[r2SCAN+rVV10] Sb(0001) coating on wurtzite-structured BeO(10−10): spacing = 3.10 Å
[r2SCAN+rVV10] Cu3Au(111) coating on SiO2(0001) (quartz type): spacing = 3.11 Å